Simulation summary

the (11-20) BiIO₁₂Zn₆ surface (R-3) was studied in HSE06, as a correction to r²SCAN+rVV10, where its E_vac − E_VBM (HSE06) equals 7.65 eV and its electron affinity (EA) from the HSE06 hybrid functional equals 5.09 eV.
Within HSE06, BaGeO₅Si (P2₁2₁2₁) is found to have a mean atomic volume of 16.1 Å^3/atom.
Within r²SCAN, calcium silicon nitride (P2₁2₁2₁) is found to have a D_calc of 3.24 g/cm^3, a signed distance to the hull of all other phases (positive above) of -68 meV per atom and a cohesive energy of the solid of 5.53 eV/atom.
Within r²SCAN, GaPSi₆ (R3m) is found to have a magnetization M of 0.00 μ_B/atom.
Ag₃InZn (P-1) was studied in r²SCAN, where its formation energy per atom equals -0.02 eV/atom.
Within r²SCAN, the point defect Oᵢ in Ba₂O₅RbV (I4/mcm) is found to have a binding energy for single-O insertion of 0.62 eV, a relaxation volume Ω_rel of an interstitial oxygen atom of 50.1 Å^3 and a difference in total cell magnetic moment (with minus without one interstitial O atom) of 0.00 Bohr magnetons.
Within r²SCAN, Ca₃H₉La (Cm) is found to have a high-frequency dielectric constant ε∞ (r2SCAN) of 4.36.
Within r²SCAN, FeN₂W (P6₃mc) is found to have a magnetization M of 0.00 μ_B/atom.
Within PBEsol, SbSn₄Te₂ (R-3m) is found to have a formation energy per atom of -0.12 eV/atom.
Within GW (G0W0@r²SCAN), LiYO2 (R-3m) is found to have a theoretical band gap of 6.87 eV.
Ge₄Ho₃Ir₄Si₆Sr₂ (P4/mbm) was studied in r²SCAN, where its D_calc equals 8.74 g/cm^3, its signed distance to the hull of all other phases (positive above) equals 134 meV per atom and its N(EF) equals 0.43 per eV per atom.
Within r²SCAN, AgO₃Pt (Cmmm) is found to have a D_calc of 9.67 g/cm^3, a signed distance to the hull of all other phases (positive above) of -26 meV per atom, a cohesive energy of the solid of 3.88 eV/atom and a N(EF) of 0.41 per eV per atom.
Within r²SCAN, NbWC (P4/nmm) is found to have a mean atomic volume of 13.1 Å^3/atom.
Within HSE06, La2(CO3)3 (R-3c) is found to have a magnetization M of 0.00 μ_B/atom.
Within r²SCAN, NiCu4Zn (Pmma) is found to have a rigidity modulus of 62 GPa and a Young's modulus (Y) of 166 GPa.
Within r²SCAN, the (100) Pb₃Pd₅ surface (C2/c) is found to have a work function of 4.23 eV.
RuSi15C16 (P3m1) was studied in r²SCANh, where its theoretical band gap including spin-orbit coupling equals 1.54 eV, its D_calc equals 3.55 g/cm^3 and its signed distance to the hull of all other phases (positive above) equals 139 meV per atom.
Within r²SCAN, Ni₁₃Pt₃Sc₆Si₇ (R3m) (remark: the magnetic order is undecided) is found to have a maximum on-site magnetic moment of 0.04 Bohr magnetons, a magnetisation μ0M of 0.03 T and an abs((N_↑ − N_↓)/(N_↑ + N_↓)) at EF of 2 %.
Measurements on CaTiO3 (Pnma) find a formation enthalpy of -1660.6 kJ/mol (298 K). Within PBEsol, orthorhombic CaTiO3 (Pnma) is found to have a formation energy per atom of -3.25 eV/atom.
Within r²SCAN, C₁₆Hf₁₅W (Im-3m) is found to have a formation energy per atom of -1.02 eV/atom.
Within NEVPT2, defect chalcopyrite mercury thiogallate is found to have a Co(II) ⁴T1(F) d–d band energy of 0.82 eV and a ⁴T1(P) crystal-field transition energy of divalent cobalt of 2.38 eV.
Within r²SCAN+U ΔSCF, scaled to measurement, BBa₂BrO₃ (P-3m1) is found to have an estimated energy of the first Ce³⁺ 4f–5d absorption band of 3.65 eV.
Within r²SCAN, AlB2-type manganese diboride (P6/mmm) is found to have a rigidity modulus of 165 GPa and a Young's modulus (Y) of 387 GPa.
Within r²SCAN, from the Fermi surface, TaFeAl (Cmcm) is found to have a mean free-carrier plasma frequency ωpl of 1.64 eV.